Simulation summary

When a copper indium sulfide (110) (I-42d)/molybdenum trioxide (100) (Pnma) stack is calculated with r2SCAN+rVV10 with HSE06 band edges, the valence-band offset (CuInS2 minus MoO3) is 2.35 eV and the conduction-band offset (CuInS2 minus MoO3) is 0.331 eV.

Experimentally, the interface of Ge with BaTiO3 has a conduction band offset of 0.1 eV (in size, approximate; epitaxial a-axis film on Ge with half-monolayer Sr template). We ran r2SCAN+rVV10 with HSE06 band edges on a barium titanate (010) (Amm2)/germanium (110) (Fd-3m) stack, coincidence cell 2 and found that its valence-band offset (BaTiO3 minus Ge) is -3.58 eV and its conduction-band offset (BaTiO3 minus Ge) is -0.737 eV.

When a thallium chloride (110) (Pm-3m)/molybdenum ditelluride (0001) (P6_3/mmc) stack, coincidence cell 2 is calculated with r2SCAN+rVV10 with HSE06 band edges, the valence-band offset (TlCl minus MoTe2) is -0.671 eV and the conduction-band offset (TlCl minus MoTe2) is 0.386 eV.

When a cadmium selenide (110) (F-43m)/silver(III) oxide (010) (Fdd2) stack is calculated with r2SCAN+rVV10 with HSE06 band edges, the valence-band offset (CdSe minus Ag2O3) is 1.15 eV and the conduction-band offset (CdSe minus Ag2O3) is 0.840 eV.

When an aluminum titanate (010) (Cmcm)/indium monoselenide (0001) (P6_3/mmc) stack is calculated with r2SCAN+rVV10 with HSE06 band edges, the valence-band offset (Al2TiO5 minus InSe) is -3.44 eV and the conduction-band offset (Al2TiO5 minus InSe) is 0.163 eV.

We ran r2SCAN+rVV10 with HSE06 band edges on an alumina (100) (C2/m)/gallium phosphide (110) (F-43m) stack and found that its valence-band offset (Al2O3 minus GaP) is -1.85 eV and its conduction-band offset (Al2O3 minus GaP) is 2.58 eV.

We ran r2SCAN+rVV10 with HSE06 band edges on a LuNiSb (110) (F-43m)/zinc fluoride (110) (P4_2/mnm) stack and found that its valence-band offset (LuNiSb minus ZnF2) is 5.18 eV and its conduction-band offset (LuNiSb minus ZnF2) is -0.629 eV.

When a boron nitride (110) (F-43m)/rhodium(III) oxide (100) (Pbcn) stack, coincidence cell 2 is calculated with r2SCAN+rVV10 with HSE06 band edges, the valence-band offset (BN minus Rh2O3) is -0.645 eV and the conduction-band offset (BN minus Rh2O3) is 2.58 eV.